Simulation summary

PBEsol on HSE06 geometries predicts that an O interstitial defect neighboring a C interstitial in 4H-SiC (4H polytype, charge -1, spin 1/2, about Cs symmetry, nucleus: C with 1 C at 1.41 Å and 2 Si at 1.76 to 1.82 Å, part of the defect and with the most spin) has a carbon-13 contact hyperfine coupling of 27.9 MHz, a dipolar part of the ¹³C hyperfine interaction, (A∥ − A$_{iso}$)/2 of 45.8 MHz and an integrated spin magnetization in the atom's Voronoi volume of 0.494 electrons.